{"formula": "Cd2SiGeP3Bi", "sg": "P1", "xc": "PBEsol+D3(BJ)", "hole conductivity effective mass (directional harmonic mean) [m₀]": 0.112}
{"formula": "UCdO4", "sg": "R-3m", "xc": "PBEsol+D3(BJ)", "hole conductivity effective mass (directional harmonic mean) [m₀]": 1.278}
{"formula": "tetragonal scheelite BVO", "case": "(001) biaxial strain, ε = -0.8%", "xc": "DFT-PBEsol", "hole conductivity effective mass (directional harmonic mean) [m₀]": 1.190, "strain energy [meV atom⁻¹]": 1.135, "average in-plane normal stress (+ tensile, − compressive) [GPa]": -1.823}
{"formula": "POF", "sg": "P21", "case": "uniaxial strain ∥ [001]: +2.4%", "xc": "DFT (LDA)", "remark": "doubtful", "hole conductivity effective mass (directional harmonic mean) [m₀]": 1.266}
{"formula": "CaC2N2S2", "sg": "C2/c", "xc": "DFT-r2SCAN", "remark": "doubtful", "hole conductivity effective mass (directional harmonic mean) [m₀]": 1.240}
{"formula": "Ca3GeO5", "sg": "P-43m", "case": "(001) biaxial strain, ε = -1%", "xc": "DFT-PBEsol", "remark": "doubtful", "hole conductivity effective mass (directional harmonic mean) [m₀]": 1.922}
{"formula": "NaLiZnO2", "sg": "P3m1", "case": "uniaxial strain ∥ [0001]: -3.6%", "xc": "DFT (LDA)", "hole conductivity effective mass (directional harmonic mean) [m₀]": 0.946, "strain energy [meV atom⁻¹]": 5.351, "applied uniaxial stress (σ > 0 for tension) [GPa]": -4.155}
{"formula": "Rb2GeBr4", "sg": "I4/mmm", "xc": "MS0", "hole conductivity effective mass (directional harmonic mean) [m₀]": 0.161}
{"formula": "Sn2SeTe", "sg": "Pmn21", "case": "+1.6% uniaxial strain along [100]", "xc": "rev-vdW-DF2", "hole conductivity effective mass (directional harmonic mean) [m₀]": 0.232, "strain energy [meV atom⁻¹]": 0.932, "applied uniaxial stress (σ > 0 for tension) [GPa]": 0.629}
{"formula": "AuAgCl6", "sg": "P312", "xc": "DFT-r2SCAN", "remark": "doubtful: the gap is so narrow that the bands may be inverted", "hole conductivity effective mass (directional harmonic mean) [m₀]": 0.865}
{"formula": "Bi2Te3", "sg": "P21/m", "xc": "DFT-PBEsol", "hole conductivity effective mass (directional harmonic mean) [m₀]": 0.326, "median optical transition energy [eV]": 2.004, "observed": "Bi2Te3 (R-3m): hole mass 0.21 m_e (300 K)"}
{"formula": "rocksaline MgWN2", "xc": "DFT (LDA)", "hole conductivity effective mass (directional harmonic mean) [m₀]": 0.368}